First-principles data

1. Ca5Ge3H [#69], point defect Si_Ge (9-fold site), 1 in every 12 substituted: vdW-DF2 (remark: doubtful: it includes the strain energy of another functional's geometry) substitution energy 0.39 eV
2. CaGa4V2 [#139], (1 0 1) facet, 4.0 Å thick: rMS-RPBEl density of states within about 0.2 eV of the Fermi level 0.928 states/eV per atom
3. Ag2In4LaPd [#166], (10-10) facet, 4.0 Å thick: HSE work function 3.84 eV
4. C2N3Ti4V [#160]: GGA-PBEsol density of states within about 0.4 eV of the Fermi level 0.393 states/eV per atom
5. Ge2PdTi2 [#127], (1 0 0) facet, 12.8 Å thick: r²SCAN density of states within about 0.2 eV of the Fermi level 0.766 states/eV per atom
6. Al2CaMgZn2 [#164], neutral point defect Vac_Zn, 36-atom cell, chemical potentials of the pure elements: r²SCAN defect formation energy 1.28 eV
7. As2La6P3Se [#2], neutral point defect H_i, 36-atom host supercell: HSE12 density of states within about 0.4 eV of the Fermi level 0.145 states/eV per atom
8. nine-layer rhombohedral barium ruthenate, point defect Rb_Ba (site 1 of 2), 16.7% Rb doping: GGA-PBEsol density of states within about 0.4 eV of the Fermi level 0.576 states/eV per atom
9. RhV [#65]: r²SCAN lattice constant a 5.744 Å, lattice constant b 6.700 Å, lattice constant c 2.792 Å, density 9.510 g/cm³, mean distance to the nearest neighbour 2.488 Å, mean distance from Rh to its 13 nearest neighbours 2.721 Å
10. Ba2GaSe [#11]: SevenNet-l3i5 (machine-learned potential) volume 38.5 Å³/atom
11. Hf2Ni4Sb4Zr [#121], point defect Rh_Ni, 1 in every 16 substituted: rev-vdW-DF2 calculated widest gap near the Fermi level 0.544 eV, calculated gap between filled and empty levels 0.000 eV
12. α-SnS, Re substituting for Sn, 1 in 16: PBEsol+SOC (remark: doubtful: the moment doesn't fit the electron count, so bands are partly filled on this k-mesh) net spin moment of the cell 0.845 μB, largest spin moment on one atom 0.577 μB, largest orbital moment on one atom, in size 0.282 μB
13. Na4NpO5 [I4/m], neutral O vacancy (6-fold site), 30-atom cell: r²SCAN (remark: doubtful) calculated widest gap near the Fermi level 0.945 eV
14. NiTa8 [#139]: GGA-PBEsol (remark: without LO-TO splitting) top optical phonon 176 cm-1
15. N6NbTi4Zr [#10], neutral point defect Vac_Ti (site 2 of 2), 24-atom cell, chemical potentials of the pure elements: rSCAN (remark: doubtful: it includes the strain energy of another functional's geometry) defect formation energy 2.70 eV
16. Ca2MoN3 [#2]: MACE-MPA-0+D3(BJ) (machine-learned potential) shear modulus (Hill average) 29.02 GPa, Young's modulus (Hill average) 78.14 GPa, Poisson's ratio (Hill average) 0.346, longitudinal speed of sound in a polycrystal 5.435 km/s, transverse speed of sound in a polycrystal 2.634 km/s, elastic Debye temperature 361.9 K